At the RPBE ΔSCF on r2SCAN+rVV10 geometries level, a surface Ta atom (bonded to 5 N, and to F of the adsorbate; 0.5 Å below the adsorbate-free surface's top heavy atom; one of 3 alike) beside reacted ClF3 (split into Cl (on Ta) and 3 × F (on Ta)) on distorted cubic TaN(100) without adsorbates (0.65 nm⁻² coverage) (remark: its lab check passed, but had no case like this; the thin slab distorts; the surface is metastable, as it has a lower form; the slab is probably too thin, so it may be 0.4 eV off; its calibration, in a metal, may not carry over; other products may be lower) shows a core-level Ta 4f7/2 binding energy (from the Fermi level, calibrated to one measured line) of 24.18 eV.